MgHg4S5 (magnesium mercury sulfide) in R3m, (11-20) slab, d_slab = 8.4 Å / DFT-PBE / calculated band gap: 1.05 eV